{"formula": "SrZnSn5", "sg": "Cmc21", "xc": "r2SCAN meta-GGA", "mass per unit volume [g/cm³]": 5.82, "energy relative to competing phases [meV/atom]": 55, "cohesive energy of the solid [eV/atom]": 3.01, "density of states at the Fermi energy [per eV per atom]": 0.04}
{"formula": "La2 S1 Sn1(10-14) surface", "sg": "R-3m, No. 166", "xc": "r²SCAN+rVV10", "work function Φ [eV]": 3.56}
{"formula": "Co1 Mo1 Ni1 S4", "sg": "I-4, No. 82", "xc": "r²SCAN+rVV10", "remark": "the magnetic order is undecided", "net spin moment [μB/atom]": 0.14}
{"formula": "Co2 Si3", "sg": "Pcca, No. 54", "xc": "r2SCAN meta-GGA", "mass per unit volume [g/cm³]": 5.73, "cohesive energy of the solid [eV/atom]": 4.88, "density of states at the Fermi energy [per eV per atom]": 0.443}
{"formula": "As4 Mg3 Sb2", "sg": "R-3m, No. 166", "xc": "r²SCAN+rVV10", "mass per unit volume [g/cm³]": 4.50, "energy relative to competing phases [meV/atom]": 126, "cohesive energy of the solid [eV/atom]": 2.91, "density of states at the Fermi energy [per eV per atom]": 0.22}
{"formula": "LaRh2", "sg": "P6/mmm", "xc": "r2SCAN meta-GGA", "formation energy from the elements [eV/atom]": -0.50}
{"formula": "InZrSbO6", "sg": "P-1", "xc": "r²SCAN+rVV10", "mass per unit volume [g/cm³]": 6.60, "energy relative to competing phases [meV/atom]": 35, "cohesive energy of the solid [eV/atom]": 5.60}
{"formula": "Fe1 Na1 O4 Se1", "sg": "Pbca, No. 61", "xc": "r²SCAN+U+rVV10", "average volume per atom [Å³ per atom]": 12.7}
{"formula": "L12 TiPt3", "sg": "Pm-3m", "case": "interstitial H", "xc": "r2SCAN meta-GGA", "H binding energy (one added atom) [eV]": -1.05, "relaxation volume Ω_rel of an interstitial hydrogen atom [Å3]": 4.5, "change in total magnetic moment of the cell on adding one H atom [Bohr magnetons]": 0.00}
{"formula": "(NO2)2Zr4(NO3)(PO4)2(OH)F10", "sg": "P1", "xc": "r2SCAN meta-GGA", "average volume per atom [Å³ per atom]": 18.5}
{"formula": "Al1 Fe2 Mn1", "sg": "P4/mmm, No. 123", "xc": "r2SCAN meta-GGA", "net spin moment [μB/atom]": 2.01, "expt.": "Al1 Fe2 Mn1 (L2_1, Fm-3m): saturation moment per atom 0.395 μB"}
{"formula": "Cr4 O7", "sg": "P-1, No. 2", "xc": "r²SCAN+U", "average volume per atom [Å³ per atom]": 9.7}
{"formula": "ReSi2O6", "sg": "P-31m", "xc": "LDA+U", "remark": "with a gain too small to trust", "GBT spin-spiral twist rate [° per nm]": 639}
{"formula": "Cr2 Sc1 Zn1", "sg": "P4/nmm, No. 129", "xc": "r2SCAN meta-GGA", "formation energy from the elements [eV/atom]": -0.10}
{"formula": "Cu1 Fe1 Kr1 Ni1 S4", "sg": "P1, No. 1", "xc": "r²SCAN+rVV10", "mass per unit volume [g/cm³]": 4.10, "energy relative to competing phases [meV/atom]": 114, "cohesive energy of the solid [eV/atom]": 3.62, "density of states at the Fermi energy [per eV per atom]": 0.27}
{"formula": "NbCo2CdP3", "sg": "Amm2", "xc": "r²SCAN+rVV10", "formation energy from the elements [eV/atom]": -0.57}
{"formula": "Sc2 Si1 Te5", "sg": "P-1, No. 2", "case": "without spin polarization", "xc": "r²SCAN+rVV10", "mass per unit volume [g/cm³]": 5.14, "cohesive energy of the solid [eV/atom]": 4.13}
{"formula": "Ge2 S14 Y6 Zn1(01-11) surface", "sg": "P3, No. 143", "xc": "r2SCAN meta-GGA", "E_surf [J/m2]": 0.69}
{"formula": "FeRhO3", "sg": "P63/mmc", "xc": "r²SCAN+U", "net magnetization after relaxing the spin orientations [T]": 0.00, "energy of the FM state above the lowest magnetic order (collinear or noncollinear) [meV per magnetic atom]": 281}
{"formula": "Co1 Mg1 Ni1", "sg": "Imma, No. 74", "xc": "r2SCAN meta-GGA", "net spin moment [μB/atom]": 0.69}
{"formula": "CaF2", "sg": "Fddd", "xc": "r2SCAN meta-GGA", "formation energy from the elements [eV/atom]": -3.93, "expt.": "CaF2 (Fm-3m): formation enthalpy -4.198 eV/atom (298.15 K)"}
{"formula": "LISe", "sg": "R-3m, No. 166", "xc": "r2SCAN meta-GGA", "average volume per atom [Å³ per atom]": 21.7}
{"formula": "Co1 Zn1", "sg": "P4/mmm, No. 123", "xc": "the RPA on formation and cohesion (on r²SCAN's orbitals)", "remark": "from ferromagnetic hcp Co", "E_f (RPA) [eV/atom]": 0.04}
{"formula": "Ga2 Ge1 Te4", "sg": "P2_1/m, No. 11", "xc": "r²SCAN+rVV10", "mass per unit volume [g/cm³]": 5.64, "energy relative to competing phases [meV/atom]": 18, "cohesive energy of the solid [eV/atom]": 3.15, "density of states at the Fermi energy [per eV per atom]": 0.08}
{"formula": "Er1 Mn1 Si1", "sg": "Pnma, No. 62", "xc": "r2SCAN meta-GGA", "remark": "4f moments left out", "maximum local magnetic moment [Bohr magnetons]": 3.56, "spontaneous magnetization [T]": 0.00, "Fermi-level spin polarization magnitude [%]": 0.00, "magnetic energy difference ΔE = E_other − E_FM (lowest-energy other order) [meV per magnetic atom]": -129}
{"formula": "Br7 Mo1 Tc1", "sg": "R-3m, No. 166", "xc": "r²SCAN+rVV10", "net spin moment [μB/atom]": 0.00}
{"formula": "La2 Sb4 Sr3", "sg": "P4_1, No. 76", "xc": "r2SCAN meta-GGA", "average volume per atom [Å³ per atom]": 35.4}
{"formula": "Hf1 Mn1 Ni1 Si2 Ti1(10-1) surface", "sg": "P2_1/m, No. 11", "xc": "r²SCAN+rVV10", "E_surf [J/m2]": 2.51}
{"formula": "Be1 O3 Si1", "sg": "R-3, No. 148", "xc": "r2SCAN meta-GGA", "mass per unit volume [g/cm³]": 3.54, "energy relative to competing phases [meV/atom]": 259, "cohesive energy of the solid [eV/atom]": 6.15}
{"formula": "iron(III) phosphate(112) surface", "sg": "Cmcm, No. 63", "xc": "r²SCAN+U", "E_surf [J/m2]": 0.58}
{"formula": "Ba1 Ge2 N5 Nb1", "sg": "Pna2_1, No. 33", "xc": "r2SCAN meta-GGA", "formation energy from the elements [eV/atom]": -0.70}
{"formula": "O4 Sc3", "sg": "P-1, No. 2", "xc": "r2SCAN meta-GGA", "remark": "the magnetic order is undecided", "maximum local magnetic moment [Bohr magnetons]": 0.07, "spontaneous magnetization [T]": 0.00}